Calculated properties

Crystal  Case  Method  Remark  Bond length Cu-H [Å]  Shortest bond length Cu-Cu [Å]  Longest bond length Cu-Cu [Å]  Bond length Cu-Si (to the adsorbate) [Å]
clean Cu(100)  surface Cu atom (bonded to H and 8 Cu, and to Si of the adsorbate; 0.1 Å above the adsorbate-free surface's top heavy atom; one of 4 alike) beside reacted Si2H6 (split into 2 × SiH3 (on Cu)), coverage 0.99 per nm²  r2SCAN+rVV10  other products may be lower  1.68  2.46  2.72  2.39